First-principles data

| compound | space group | case | functional | remark | E_vac − EF [eV] |
|---|---|---|---|---|---|
| Sb₄STe₅ | - | Sb_Te[0] (site 2 of 3) in a sheet, 40-atom cell | MGGAC | doubtful | 5.10 |
| Y3ScAg2 | P4/mmm | (110) surface, 10.1 Å film | HSE06 | - | 3.08 |
| Mg₆Pt₅Ag | - | (001)-oriented film, about 14 Å thick ({101} on the underlying tetragonal axes), with In for the outermost Mg | MS0 | - | 4.50 |
| Sc₂PdAg (110) | No. 123 | 9.4 Å film | r2SCAN+D3(BJ)-ATM | - | 3.48 |